compound, space group, case, functional, magnetic moment per atom [μB per atom]
tetragonal O6SrTlV2, No. 123, -, DFT-r2SCAN, 0.1
monoclinic BiMnS3, No. 12, "+2.25% biaxial strain in (010), no Poisson relaxation", rev-vdW-DF2, 0.0